DFT results

r2SCAN molecular dynamics gives the O recoil in Al2O3 (alumina) (corundum structure, bonded to 4 Al, 190-atom cell at 0 K, kicked along [-0.77 -0.23 1 0.05], 53° from pointing at a bonded neighbour, on a line that passes 0.6 Å from the O atom 2.5 Å ahead, one trajectory after a recoil of 24.8 eV) a primary knock-on atom (PKA) kinetic energy Ek at a simulation time of 2.62 fs of 22.97 eV, a primary knock-on atom (PKA) kinetic energy Ek at a simulation time of 3.99 fs of 20.71 eV, a primary knock-on atom (PKA) kinetic energy Ek at a simulation time of 5.44 fs of 17.57 eV, a primary knock-on atom (PKA) kinetic energy Ek at a simulation time of 8.83 fs of 10.49 eV, a primary knock-on atom (PKA) kinetic energy Ek at a simulation time of 13.35 fs of 5.48 eV and a primary knock-on atom (PKA) kinetic energy Ek at a simulation time of 19.2 fs of 2.60 eV.